{"formula": "InAlNSb", "sg": "R3m", "xc": "WC", "theoretical bandgap energy [eV]": 0.00}